{"formula": "BaSr3O8", "sg": "Pmm2", "xc": "HSE06", "calculated E_gap [eV]": 4.19}
{"formula": "Zn2Ga3AlO8", "sg": "R-3m", "case": "neutral Zn-on-Ga antisite (Zn_{Ga}), cell size N_atoms = 28", "xc": "r²SCAN", "total spin magnetic moment of the cell [μ_B]": 0.999, "highest spin magnetic moment among all atomic sites [μ_B]": 0.130}
{"formula": "Sc3RuPd2", "sg": "P4/mmm", "case": "neutral Pd vacancy (V_{Pd}), cell size N_atoms = 24", "xc": "PBEsol", "density of states within about 0.4 eV of the Fermi energy [states/eV per atom]": 0.545}
{"formula": "K2TiWN4", "sg": "I-4", "case": "neutral Cu at an interstitial site (Cu_{i}), relative to the pure elements, supercell of 40 atoms", "xc": "PET-OMat-S (machine-learned potential)", "ΔE_f [eV]": 1.56}
{"formula": "Pt3In(100)", "sg": "I4/mmm", "case": "film thickness 4.1 Å", "xc": "LDA", "density of states within about 0.2 eV of the Fermi energy [states/eV per atom]": 1.129}
{"formula": "Sc4Ni8Pt8ZnAu3", "sg": "Fmm2", "xc": "HSE06", "remark": "doubtful: it includes the strain energy of another functional's geometry", "E_f [eV/atom]": -0.61}
{"formula": "Ag4HgGe2S7", "sg": "Cc", "xc": "r2SCAN+rVV10", "E_f [eV/atom]": -0.34}
{"formula": "Ca3Au2AgIn3", "sg": "P31m", "case": "neutral Au-on-In antisite, 27-atom cell", "xc": "r²SCAN", "density of states within about 0.4 eV of the Fermi energy [states/eV per atom]": 0.472}
{"formula": "NiSi(010)", "sg": "Pmmn", "case": "film thickness 9.8 Å", "xc": "PET-OMat-S (machine-learned potential)", "specific surface energy [J/m^2]": 1.65}
{"formula": "CaTeO4", "sg": "Pbcn", "xc": "r²SCAN", "a [Å]": 5.234, "b-axis lattice constant [Å]": 12.69, "lattice parameter c [Å]": 5.004}
{"formula": "Cu2Ni3Ge2", "sg": "R-3m", "case": "neutral C at an interstitial site (C_{i}), relative to the pure elements, supercell of 28 atoms", "xc": "PBEsol", "ΔE_f [eV]": 2.74}
{"formula": "Ti2C", "sg": "P-3m1", "case": "neutral C interstitial, 27-atom cell", "xc": "rMS-RPBEl", "density of states within about 0.4 eV of the Fermi energy [states/eV per atom]": 0.662}